With HSE06, we obtain for orthorhombic Pb2HfF8 (Pnma) a calculated band gap of 6.99 eV.
Calculations on orthorhombic SrCu3O4 (Cmmm) with r2SCAN+rVV10 yield a calculated band gap of 0.65 eV.
Calculations on tetragonal TlAgMn2Te4 (I-4) with r2SCAN+rVV10 yield a formation energy per atom of -0.32 eV atom⁻¹.
Calculations on monoclinic CsAu3P6 (P2/m) with r2SCAN yield a shear modulus of 18 GPa and a Young modulus of 46 GPa.
Calculations on ThAl (Cmcm) with r2SCAN (remark: the magnetic order is undecided) yield a maximum local magnetic moment of 0.16 μ_B, a μ_0M_s of 0.10 T, a Fermi-level spin polarization magnitude of 22 % and an energetic preference for ferromagnetism over the lowest-lying alternative ordering of 9 meV per magnetic atom.
With LDA, we obtain for monoclinic Eu2Ir2GaSn3 (Cm) a formation energy per atom of -0.66 eV atom⁻¹.
With r2SCAN, we obtain for monoclinic Ca3MoO6 (P2_1/c) a formation energy per atom of -2.93 eV atom⁻¹.
Calculations on tetragonal BaPb2F6 (I4/mmm) with HSE06 yield a calculated minimum vertical gap between the valence and conduction bands of 6.06 eV.
Calculations on orthorhombic NaGaTeSe (I2_12_12_1) with HSEsol yield a volume per atom of 29.0 Å³ per atom.
With r2SCAN, we obtain for AgCu2NiS4 (I-42m) a volume per atom of 18.2 Å³ per atom.
With r2SCAN+U, we obtain for monoclinic CoPa2O6 (C2/c) a formation energy per atom of -3.37 eV atom⁻¹.
With HSE06, we obtain for AlO(OH) (Pmn21) a calculated minimum vertical gap between the valence and conduction bands of 7.90 eV.